DFT results

A full inhibitor layer of (dimethylamino)trimethylsilane (bound by SiMe3(NMe2) + H* → SiC3H9* + C2H7N) on α-cristobalite SiO2(101) with 4.9 single silanols per nm² (1.63 nm² cell, 2.5 molecules per nm²) was studied in HSE06-D3(BJ)//r2SCAN+rVV10 (remark: r2SCAN+rVV10 missed its lab check on layers' densities and losses), where its mean ΔE_rxn per molecule equals -1.06 eV and its reaction energy for reinstating the most weakly bound molecule in the layer equals -1.02 eV.